First-principles data

At the optB88-vdW//rev-vdW-DF2 level, NH2/Ru(0001) precovered with hfac at a density of 1.3 nm⁻² (1.59 nm² cell, hfac: hexafluoroacetylacetonate) (remark: the same calculation in rev-vdW-DF2 missed its lab check on clean surfaces; the clean surface's cell may differ in width) shows a change in adsorbate binding energy from the clean surface (positive = weakened, negative = strengthened) of -0.07 eV.
According to rev-vdW-DF2, atomic H adsorbed on Ni/Si-terminated NiSi(111) precovered with 1.3 (EtCp) per nm² (cell cross-section 1.54 nm^2) (remark: this method missed its lab check on clean surfaces; the clean surface's cell may differ in width) has a change in adsorbate binding energy from the clean surface (positive = weakened, negative = strengthened) of -0.01 eV.